Computed values

Within SevenNet-0 (machine-learned potential), the ordered Ga0.75Al0.25P0.75As0.25 (11-20) surface (R3m) (film thickness 7.8 Å) is found to have an E_surf of 0.68 J/m².
the In2BPSb2 (11-20) surface (P3m1) (film thickness 8.4 Å) was studied in PBE, where its E_surf equals 0.26 J/m².
Within r2SCAN, the (100) surface of WMoC (I-4m2) (8.6 Å film) (remark: doubtful: it includes the strain energy of another functional's geometry) is found to have an E_surf of 2.31 J/m².
the B1 ZrN (001) surface (film thickness 4.6 Å) was studied in LDA (remark: doubtful: it includes the strain energy of another functional's geometry), where its E_surf equals 1.96 J/m².